Computed values

According to PBEsol ΔSCF on r2SCAN+rVV10 geometries, a C atom (in C4H10AlO; bonded to H, O and 2 C) of the adsorbed product of the step O-H* + AlMe2(OiPr) → O-AlMe(OiPr)* + CH4 on Ge(100)-2×1 surface saturated with H–Ge–Ge–OH dimers, all oriented the same way within a row (at a coverage of 0.78/nm²) (remark: its lab check passed, but had no case like this; the product may have lower forms) has a C 1s binding energy (referenced to the vacuum level of the adsorbate-free surface, calibrated to one measured line) of 290.63 eV.
At the HSE06 ΔSCF on r2SCAN+rVV10 geometries level, a C atom (bonded to H and 2 O) of intact adsorbed HCOOH on GaAs(110) (clean surface) (at a coverage of 0.74/nm²) (remark: its lab check passed, but had no case like this; less sure, as electrons probably drifted into a level that the hole pulls down) shows a C 1s binding energy (referenced to the vacuum level of the adsorbate-free surface, calibrated to one measured line) of 293.91 eV.
At the HSE06 ΔSCF on r2SCAN+rVV10 geometries level, a C atom (bonded to H, 2 C and Hf, and to Hf of the surface) of intact adsorbed HfCp(NMe2)3 on monoclinic HfO2(001) hydroxylated to 7.6 bridged OH groups/nm² (at a coverage of 0.95/nm²) (remark: its lab check passed, but had no case like this; partly dissociated, with a bond stretched by over 18%; at best metastable, as a reacted form is lower) shows a C 1s binding energy (referenced to the vacuum level of the adsorbate-free surface, calibrated to one measured line) of 288.75 eV.
At the r2SCAN ΔSCF on r2SCAN+rVV10 geometries level, a C atom (bonded to O and 2 C, and to N of the surface) of intact adsorbed acetone on amorphous Si2N2O with 1.7 NH2, 3.4 OH and 3.4 NH per nm² (coverage 0.85 per nm²) (remark: its lab check passed, but had no case like this; one small patch, and a learned potential made the glass; the surface is metastable, as it has a lower form) shows a C 1s binding energy (referenced to the vacuum level of the adsorbate-free surface, calibrated to one measured line) of 292.72 eV.
According to r2SCAN ΔSCF on r2SCAN+rVV10 geometries, a C atom (bonded to 2 O, and to Ge of the surface) of intact adsorbed CO2 on Si0.5Ge0.5(100)-p(2×2) (clean, asymmetric-dimer model) (at a coverage of 0.82/nm²) (remark: one random arrangement of the alloy; less sure, as electrons probably drifted into a level that the hole pulls down) has a C 1s binding energy (referenced to the vacuum level of the adsorbate-free surface, calibrated to one measured line) of 292.01 eV.
According to PBEsol ΔSCF on r2SCAN+rVV10 geometries, a C atom (in C6H18N3Ti; bonded to 3 H and N; C-N 1.44 Å; one of 5 alike) of the adsorbed product of the step Ti(NMe2)4 → Ti(NMe2)3* + NMe2* on clean Si(100)-p(2×2) surface with asymmetric dimers (at a coverage of 0.85/nm²) (remark: its lab check passed, but had no case like this; the product may have lower forms) has a C 1s binding energy (referenced to the vacuum level of the adsorbate-free surface, calibrated to one measured line) of 290.92 eV.
According to HSE06 ΔSCF on r2SCAN+rVV10 geometries, a C atom (bonded to H and 2 O) of intact adsorbed HCOOH on chlorinated rutile TiO2(110), with 2.6 terminal Cl and 2.6 bridging Cl per nm² (coverage 0.87 per nm²) (remark: its lab check passed, but had no case like this; less sure, as electrons probably drifted into a level that the hole pulls down) has a C 1s binding energy (referenced to the vacuum level of the adsorbate-free surface, calibrated to one measured line) of 295.86 eV.
According to r2SCAN ΔSCF on r2SCAN+rVV10 geometries, a C atom (in C4H12N2Zr; bonded to 3 H and N; one of 4 alike) of the adsorbed product of the step O-H* + O-Zr(NMe2)3* → (O)2Zr(NMe2)2* + HNMe2 (earlier: Zr(NMe2)4 binds at O-H and loses NMe2 as HNMe2) on hydroxylated hexagonal La2O3(0001), with 10.0 OH per nm² (coverage 0.83 per nm²) (remark: its lab check passed, but had no case like this; one of several forms of this termination; the surface is metastable, as it has a lower form; the product may have lower forms; a little less sure, as it converged slowly) has a C 1s binding energy (referenced to the vacuum level of the adsorbate-free surface, calibrated to one measured line) of 289.15 eV.
According to r2SCAN ΔSCF on r2SCAN+rVV10 geometries, a C atom (in C6H18N3Sn; bonded to 3 H and N; one of 6 alike) of the adsorbed product of the step N-H* + Sn(NMe2)4 → N-Sn(NMe2)3* + HNMe2 on AlN(10-10) surface with every topmost Al capped by one NH2 and every topmost N by one H (at a coverage of 1.08/nm²) (remark: its lab check passed, but had no case like this; the product may have lower forms) has a C 1s binding energy (referenced to the vacuum level of the adsorbate-free surface, calibrated to one measured line) of 289.30 eV.
At the r2SCAN ΔSCF on r2SCAN+rVV10 geometries level, a C atom (in C12H10Co2O6; bonded to H, C and 2 Co) of reacted dicobalt hexacarbonyl tert-butylacetylene (rearranged) on bare monoclinic ZrO2(-111) (coverage 0.75 per nm²) (remark: its lab check passed, but had no case like this; other products may be lower) shows a C 1s binding energy (referenced to the vacuum level of the adsorbate-free surface, calibrated to one measured line) of 289.87 eV.
According to r2SCAN ΔSCF on r2SCAN+rVV10 geometries, a C atom (bonded to H, 2 C and Hf, and to W of the surface) of intact adsorbed HfCp(NMe2)3 on adsorbate-free W (110) facet (at a coverage of 0.88/nm²) (remark: its lab check passed, but had no case like this; partly dissociated, with a bond stretched by over 18%) has a C 1s core-level binding energy (CLBE, Fermi-level reference, aligned to one measured peak) of 283.96 eV.
According to PBEsol ΔSCF on r2SCAN+rVV10 geometries, a C atom (bonded to 3 H and C; one of 6 alike) of intact adsorbed W(NtBu)2(NMe2)2 on bare cubic TaN(100), distorted (coverage 0.65 per nm²) (remark: its lab check passed, but had no case like this; the thin slab distorts; the surface is metastable, as it has a lower form; the slab is probably too thin, so it may be 0.4 eV off; at best metastable, as a reacted form is lower; a bond of the surface opens; the hole is probably overscreened in this small cell; a charge-transfer final state, so the main line may lie higher) has a C 1s core-level binding energy (CLBE, Fermi-level reference, aligned to one measured peak) of 285.83 eV.
At the HSE06 ΔSCF on r2SCAN+rVV10 geometries level, a C atom (bonded to O and 2 C; one of 2 alike) of intact adsorbed acetylacetone (enol) on hydroxylated α-Al2O3(0001) (5.1 terminal OH/nm², 5.1 bridging OH/nm²) (at a coverage of 0.73/nm²) (remark: a bond of the surface opens; less sure, as electrons probably drifted into a level that the hole pulls down) shows a C 1s binding energy (referenced to the vacuum level of the adsorbate-free surface, calibrated to one measured line) of 293.94 eV.
At the PBEsol ΔSCF on r2SCAN+rVV10 geometries level, a C atom (bonded to O and 2 C, and to Ta of the surface) of intact adsorbed acetylacetone (enol) on adsorbate-free Ta (110) facet (at a coverage of 0.81/nm²) (remark: its lab check passed, but had no case like this) shows a C 1s core-level binding energy (CLBE, Fermi-level reference, aligned to one measured peak) of 285.70 eV.
According to RPBE ΔSCF on r2SCAN+rVV10 geometries, a C atom (bonded to 2 H, N and C; C-N 1.47 Å, C-C 1.52 Å) of intact adsorbed Hf(NEtMe)4 on Ru(0001) with a quarter monolayer of atomic oxygen adsorbed at hcp hollows in a (2×2) arrangement (at a coverage of 0.57/nm²) (remark: its lab check passed, but had no case like this) has a C 1s core-level binding energy (CLBE, Fermi-level reference, aligned to one measured peak) of 285.40 eV.
According to r2SCAN ΔSCF on r2SCAN+rVV10 geometries, a C atom (bonded to 3 H and C) of intact adsorbed EtSH on unfunctionalized (10-10) face of ZnO in the wurtzite structure (at a coverage of 0.75/nm²) (remark: its lab check passed, but had no case like this; at best metastable, as a reacted form is lower) has a C 1s binding energy (referenced to the vacuum level of the adsorbate-free surface, calibrated to one measured line) of 290.73 eV.
According to HSE06 ΔSCF on r2SCAN+rVV10 geometries, a C atom (bonded to H and 2 C; one of 4 alike) of intact adsorbed ZrCp(NMe2)3 on bare β-Si3N4(0001) (coverage 0.67 per nm²) (remark: its lab check passed, but had no case like this; the surface is metastable, as it has a lower form; partly dissociated, with a bond stretched by over 18%) has a C 1s binding energy (referenced to the vacuum level of the adsorbate-free surface, calibrated to one measured line) of 289.10 eV.
At the PBEsol ΔSCF on r2SCAN+rVV10 geometries level, a C atom (in C2H5Ga; bonded to 2 H, C and Ga) of the adsorbed product of the step O-H* + O-GaEt2* → (O)2GaEt* + C2H6 (earlier: GaEt3 binds at O-H and loses Et as C2H6) on am-InGaZnO4 with a surface OH concentration of 6.9 per nm² (at a coverage of 0.86/nm²) (remark: its lab check passed, but had no case like this; one small patch, and a learned potential made the glass; the surface is metastable, as it has a lower form; the product may have lower forms) shows a C 1s binding energy (referenced to the vacuum level of the adsorbate-free surface, calibrated to one measured line) of 288.84 eV.
According to RPBE ΔSCF on r2SCAN+rVV10 geometries, a C atom (bonded to 3 H and C; C-C 1.52 Å) of intact adsorbed Hf(OEt)4 on adsorbate-free Mo (110) facet (at a coverage of 0.65/nm²) (remark: its lab check passed, but had no case like this; a charge-transfer final state, so the main line may lie higher) has a C 1s core-level binding energy (CLBE, Fermi-level reference, aligned to one measured peak) of 284.93 eV.
According to RPBE ΔSCF on r2SCAN+rVV10 geometries, a C atom (in C12H35HfN4; bonded to 2 H, N and C; one of 4 alike) of reacted Hf(NEtMe)4 (turned into C12H35HfN4 (with H3 from the slab, on O)) on O/TiN(111) (1 ML in bulk-continuation N sites, 1/3 of the O present as OH) (at a coverage of 0.62/nm²) (remark: its lab check passed, but had no case like this; an idealized termination; other products may be lower; the hole is probably overscreened in this small cell) has a C 1s core-level binding energy (CLBE, Fermi-level reference, aligned to one measured peak) of 287.29 eV.
According to PBEsol ΔSCF on r2SCAN+rVV10 geometries, a C atom (bonded to 3 H and Si; one of 3 alike) of intact adsorbed SiMe3(NH2) on bare Cu(111) (coverage 1.14 per nm²) (remark: its lab check passed, but had no case like this; the hole is probably overscreened in this small cell) has a C 1s core-level binding energy (CLBE, Fermi-level reference, aligned to one measured peak) of 284.28 eV.
At the PBEsol ΔSCF on r2SCAN+rVV10 geometries level, a C atom (in C6MoO5; bonded to O and Mo; C-O 1.15 Å, C-Mo 2.05 Å; one of 4 alike) of reacted Mo(CO)6 (split into C6MoO5 (on Si and Ti) and O (on Si and Ti)) on bare C54-TiSi2(001) (coverage 0.64 per nm²) (remark: its lab check passed, but had no case like this; the thin slab distorts; the surface is metastable, as it has a lower form; other products may be lower) shows a C 1s core-level binding energy (CLBE, Fermi-level reference, aligned to one measured peak) of 286.13 eV.
At the PBEsol ΔSCF on r2SCAN+rVV10 geometries level, a C atom (bonded to 3 H and N; C-N 1.44 Å) of intact adsorbed Al(NMe2)3 on bare CoSi2(111) slab whose topmost trilayer is Si–Co–Si (at a coverage of 0.91/nm²) (remark: its lab check passed, but had no case like this; the hole is probably overscreened in this small cell) shows a C 1s core-level binding energy (CLBE, Fermi-level reference, aligned to one measured peak) of 285.16 eV.
At the r2SCAN ΔSCF on r2SCAN+rVV10 geometries level, a C atom (bonded to H and 2 C, and to Ir of the surface) of intact adsorbed (1,5-cyclooctadiene)(ethylcyclopentadienyl)iridium on bare Ir(111) (coverage 0.63 per nm²) (remark: its lab check passed, but had no case like this; partly dissociated, with a bond stretched by over 18%) shows a C 1s core-level binding energy (CLBE, Fermi-level reference, aligned to one measured peak) of 283.63 eV.